First-principles data

Formula, Symmetry, Case, Method, Remark, Result
4H-SiC, P63mc, "Be on Si's site next to Mg on Si's site, on the hexagonal site of Si and the hexagonal site of Si, net spin 2 μB at charge 0 and 1 μB at charge -1, in a metastable form at charge -1", hybrid DFT (HSE06), "the spin is unsure; the carrier changes its orbital on the way; such barriers missed their lab check, and real ones can be far lower", "activation barrier for capture of a hole at charge -1, Marcus model 0.13 eV"
bixbyite In2O3, -, "carbon on the oxygen site (C_O), net spin 0 μB at charge +6 and 1 μB at charge +5", hybrid DFT (HSE06), "it has rearranged away from the named sites; one charge is never the lowest (negative U); an unsure charge correction; the host also self-traps holes; from an extrapolated curve; such barriers missed their lab check, and real ones can be far lower", "activation barrier for capture of a hole at charge +5, Marcus model 0.40 eV"
monoclinic HfO2, P21/c, "W on Hf's site next to a vacancy of Hf, net spin 1 μB at charge +1 and 0 μB at charge 0, in a metastable form at charge 0", DFT (r2SCAN), "one charge is never the lowest (negative U); from an extrapolated curve; such barriers missed their lab check, and real ones can be far lower", Marcus barrier for electron capture in charge state +1 0.94 eV
Si, -, "substitutional bismuth neighboring a silicon self-interstitial (Bi_Si–Si_i), net spin 1 μB at charge +2 and 0 μB at charge +1, in a metastable form at charge +1", hybrid DFT (HSE06), "one charge is never the lowest (negative U); it has rearranged away from the named sites; the pair isn't bound at some charges; other motions may carry the capture; such barriers missed their lab check, and real ones can be far lower", Marcus barrier for electron capture in charge state +2 0.22 eV
rutile GeO2, -, "gallium on the germanium site (Ga_Ge), net spin 1 μB at charge 0 and 0 μB at charge -1", HISS, "from an extrapolated curve; such barriers missed their lab check, and real ones can be far lower", "Marcus barrier for electron capture in charge state 0 1.19 eV; classical hole capture barrier at charge -1 from the configuration coordinate diagram 0.07 eV; activation barrier for capture of a hole at charge -1, Marcus model 0.07 eV"
monoclinic Ga2O3, -, "tantalum on the gallium site (Ta_Ga), on the Ga site with 6 O neighbours at a mean 2.00 Å, net spin 0 μB at charge +2 and 1 μB at charge +1", HISS, "the host also self-traps holes; such barriers missed their lab check, and real ones can be far lower", "activation barrier for capture of a hole at charge +1, Marcus model 2.25 eV"
rutile TiO2, "P4_2/mnm, no. 136", "vanadium on the titanium site, net spin 0 μB at charge +1 and 1 μB at charge 0", DFT (r2SCAN), "depends on the cell's size; the host also self-traps holes; from an extrapolated curve; such barriers missed their lab check, and real ones can be far lower", "activation barrier for capture of a hole at charge 0, Marcus model 0.04 eV"
beta-Si3N4, -, "carbon on the nitrogen site neighboring a nitrogen-site vacancy (C_N–V_N), on the N site with 3 Si neighbours at a mean 1.73 Å and the N site with 3 Si neighbours at a mean 1.74 Å, net spin 0 μB at charge +2 and 1 μB at charge +1, in a metastable form at charge +1", HISS, "one charge is never the lowest (negative U); such barriers missed their lab check, and real ones can be far lower", "Marcus barrier for electron capture in charge state +2 0.88 eV; classical hole capture barrier at charge +1 from the configuration coordinate diagram 0.01 eV; activation barrier for capture of a hole at charge +1, Marcus model 0.00 eV"
monoclinic ZrO2, "P2_1/c, no. 14", "gold on the zirconium site (Au_Zr), net spin 0 μB at charge +1 and 1 μB at charge 0", hybrid DFT (HSE06), "one charge is never the lowest (negative U); the carrier changes its orbital on the way; one vibration describes it poorly; from an extrapolated curve; such barriers missed their lab check, and real ones can be far lower", Marcus barrier for electron capture in charge state +1 0.03 eV
Ge, -, "substitutional bismuth neighboring the oxygen interstitial (Bi_Ge–O_i), net spin 1 μB at charge 0 and 0 μB at charge -1", hybrid DFT (HSE06), "one charge is never the lowest (negative U); the pair isn't bound at some charges; such barriers missed their lab check, and real ones can be far lower", "Marcus barrier for electron capture in charge state 0 0.01 eV; activation barrier for capture of a hole at charge -1, Marcus model 0.00 eV"
zinc-blende GaAs, F-43m, "Sb on Ga's site, net spin 0 μB at charge +2 and 1 μB at charge +1", HISS, "such barriers missed their lab check, and real ones can be far lower", "Marcus barrier for electron capture in charge state +2 0.33 eV; classical hole capture barrier at charge +1 from the configuration coordinate diagram 0.89 eV; activation barrier for capture of a hole at charge +1, Marcus model 0.79 eV"
low quartz (SiO2), -, "germanium on the silicon site neighboring the hydrogen interstitial (Ge_Si–H_i), net spin 0 μB at charge +1 and 1 μB at charge 0", DD-r2SCAN, "it has rearranged away from the named sites; one charge is never the lowest (negative U); other motions may carry the capture; one vibration describes it poorly; the carrier changes its orbital on the way; such barriers missed their lab check, and real ones can be far lower", Marcus barrier for electron capture in charge state +1 0.03 eV
wurtzite GaN, P63mc, "Ca on Ga's site next to a vacancy of Ga, net spin 2 μB at charge -2 and 1 μB at charge -3", HISS, "one charge is never the lowest (negative U); the pair isn't bound at some charges; such barriers missed their lab check, and real ones can be far lower", "Marcus barrier for electron capture in charge state -2 0.26 eV; activation barrier for capture of a hole at charge -3, Marcus model 1.11 eV"